First-principles data

compound	symmetry	system	functional	remark	result
HfCl4 on Hf/N-terminated HfN(100)	-	-	rev-vdW-DF2	this method missed its lab check; the program warned about an electronic state	adsorption energy (negative if bound) -4.36 eV; formation energy (against Hf(s), HCl(g) and H2(g)) -9.92 eV
amorphous Ga-Zn-O with Ga:Zn = 1:2	-	O atom (bonded to 1 Ga and 2 Zn; to 2 Ga and 2 Zn without the defect; 3.70 Å from the defect) at interstitial H (charge -1; as a hydroxyl; nearest metals Ga at 2.3 Å, Zn at 2.3 Å, Zn at 2.4 Å, Zn at 2.6 Å and Zn at 2.7 Å)	LAK on r2SCAN geometries	such values missed their lab check; a learned potential made the glass; metals trap two of the electrons, and in HSE06 such forms are almost never as stable as charge +1; includes a lasting rearrangement of the glass	quadrupole coupling C_Q of ¹⁷O 3.03 MHz
As1 Cu2	P4/nmm	-	hybrid DFT (HSE06)	not checked against measurements	product ρλ of resistivity and mean free path (constant mean free path, along a) 9.49 ×10⁻¹⁶ Ω m²; product ρλ of resistivity and mean free path (constant mean free path, along c) 14.2 ×10⁻¹⁶ Ω m²; product ρλ of resistivity and mean free path (constant mean free path, averaged over directions) 10.7 ×10⁻¹⁶ Ω m²
Na1 Sb1 Zn1	P4/nmm	r2SCAN-relaxed structure	PBEsol + Boltzmann transport with a constant mean free path	not checked against measurements; it has a gap, or nearly one, in some functional, so may be no metal	transverse orbital magnetoresistance Δρ/ρ (averaged over three axes, with field times mean free path at 100 T nm) 6.2 %; transverse orbital magnetoresistance Δρ/ρ (averaged over three axes, with field times mean free path at 1000 T nm) 140 %; longitudinal orbital magnetoresistance Δρ/ρ (averaged over three axes, with field times mean free path at 100 T nm) 2.2 %; longitudinal orbital magnetoresistance Δρ/ρ (averaged over three axes, with field times mean free path at 1000 T nm) 16 %
CsCl-type NiAl(110) / CsCl-type RuAl(110) junction	-	layers bottom-up, max. strain 2.1%, close-packed directions parallel	LAK + Landauer transport	the same calculation in r2SCAN missed its lab check on sharp joins of pure metals; an idealized interface	specific resistance 1.40 fΩ m²; mean electron reflection probability (incident from the lower NiAl) 56.1 %; mean electron reflection probability (incident from the upper RuAl) 67.4 %; Landauer conductance per area 0.4398 ×10¹⁵ S/m²
electron-induced dipolar dissociation of gaseous GeF2(NH2)2 into GeF2(NH2)⁺ and NH2⁻	-	-	PBE0-D3(BJ)//ωB97X-D3(BJ)	not checked against measurements	thermochemical threshold energy at 0 K 11.66 eV
normal Hf-O bond near the interface of a-HfO2 on a-SiO2	-	2.1 Å into the amorphous HfO2 from interface 1, total charge 0, reaction: Hf-O + HF → Hf-F + H-O	HISS + transition-state theory with a kT/h prefactor	one path at one site in one model; not checked against measurements	log10 of the zero-point-corrected forward rate per second (at 125 °C) -1.9; log10 of the zero-point-corrected forward rate per second (at 400 °C) 4.4
2H-MoS2	P63/mmc	O on S's site, 2H polytype, at the measured lattice, charge 0	DFT (r2SCAN)	such values missed their lab check, which had only other elements	initial-state S 2p binding-energy shift from the perfect crystal (mean over 5 atoms 4.1 Å from the defect's centre) 0.05 eV
fcc Al(111)/O/fcc Al(111) junction with 8 O atoms per nm²	-	stack given from the bottom upwards, close-packed rows parallel, two leads in alignment	RPBE	the same calculation in r2SCAN missed its lab check; an idealized interface	work of separation (at the weakest cut) 0.53 J/m²
low-density a-InGaZnO4 (ρ = 4.75 g/cm³)	-	O atom (bonded to 1 Ga and 2 Zn; 2.93 Å from the defect) at an O vacancy (charge +2; the missing O was bonded to 2 In and 1 Ga; nearest metals In at 2.1 Å, In at 2.3 Å, Ga at 2.7 Å, Ga at 3.3 Å and Ga at 3.9 Å)	HSE06 on r2SCAN geometries	such values missed their lab check; a learned potential made the glass	quadrupole coupling C_Q of ¹⁷O 4.43 MHz
polar orthorhombic (Pca21) ZrO2 with Sn on 18.8% of the cation sites	-	cell and ions relaxed to zero stress, single Zr26Sn6O64 SQS cell	DFT (r2SCAN)	not checked against measurements	lattice constant a 5.346 Å; lattice constant b 5.055 Å; lattice constant c 5.110 Å
bare Ru(0001) surface	-	reaction Hf(NMe2)4 → Hf(NMe2)3* + NMe2* (Hf(NMe2)4 = tetrakis(dimethylamido)hafnium) at a full inhibitor layer of ethanol (bound by EtOH → C2H5O* + ½ H2; 5.7 per nm²), less one molecule per cell,, in-plane cell area 1.57 nm²	r2SCAN+rVV10	not checked against measurements; an unconfirmed saddle; the inhibitors move aside, over an unknown barrier	transition-state energy (relative to the separated reactants) 0.51 eV; activation barrier (from the adsorbed state) 1.08 eV; shift of the transition-state energy by the inhibitor (inhibited less uninhibited surface, each at its best site) 3.70 eV